Simulation summary

InGaZnO4 in a low-density amorphous state at 5.24 g/cm³, O atom (of those within 4 Å) whose 1s level changes most at an O vacancy holding one H (charge -1; with two electrons trapped on metals) | HSE06 ΔSCF on r2SCAN geometries (remark: not checked against measurements; a learned potential made the glass; some sites may ionize in a larger cell; some sites include a lasting rearrangement of the glass; most sites are probably less stable than at charge +1) | site-to-site variation (1σ) in the O 1s core-level shift across 24 sites: 0.43 eV
amorphous Ga2O3 (a-Ga2O3), O atom (of those within 4 Å) whose 1s level changes most at an O vacancy holding one H (charge +1) | r2SCAN ΔSCF (remark: not checked against measurements; a learned potential made the glass; some sites include a lasting rearrangement of the glass) | site-to-site variation (1σ) in the O 1s core-level shift across 12 sites: 0.53 eV